First-principles data

Compound & Space group & System & Method & ΔE$_f$ [eV] \\
\hline
CrTi$_2$ZrN$_4$ & I4/mmm & neutral zirconium vacancy (V$_{Zr}$), 32-atom supercell, referenced to the pure elements & r²SCAN & 3.5 \\